DFT results

[r²SCAN+SOC] SnHfTi₂ in No. 63: E_f = -0.34 eV atom⁻¹
[optB88-vdW] Al₂RhIr in No. 225: E_f = -1.05 eV atom⁻¹
[DFT-HSE06] Cu₂AgMg₃ in No. 164 (remark: doubtful: it includes the strain energy of another functional's geometry): E_f = -0.13 eV atom⁻¹
[PET-OMAD-S (machine-learned potential)] SnPdCa₂ in No. 123: E_f = -0.65 eV atom⁻¹
[r²SCAN+SOC] Sc4P3Se in Pm-3m: E_f = -1.79 eV atom⁻¹
[PET-MAD-S 1.6 (machine-learned potential)] Mo₈W in No. 139: E_f = 0.00 eV atom⁻¹
[PET-OMAD-S (machine-learned potential)] BaMgIn3 in I4mm: E_f = -0.36 eV atom⁻¹
[DFT-PBEsol] CaAgLaGa in F-43m: E_f = -0.42 eV atom⁻¹
[rev-vdW-DF2] CuRu₄Ta₃ in No. 47 (remark: doubtful: it includes the strain energy of another functional's geometry): E_f = -0.31 eV atom⁻¹
[DFT-r2SCAN] TaMoCN in Pmn21: E_f = -0.57 eV atom⁻¹
[DFT-PBEsol] AgCu5 in Pmmm: E_f = 0.06 eV atom⁻¹
[WC] Hf4GaSi in I422: E_f = -0.59 eV atom⁻¹
[SevenNet-l3i5 (machine-learned potential)] ZnNiSc₂ in No. 38: E_f = -0.39 eV atom⁻¹
[DFT-PBEsol] GaInB₂N₃Sb in No. 8: E_f = -0.32 eV atom⁻¹
[r²SCAN+SOC] Zn₂MgLa in No. 38: E_f = -0.22 eV atom⁻¹
[DFT-r2SCAN] PtLa₂CaO in No. 123: E_f = -1.60 eV atom⁻¹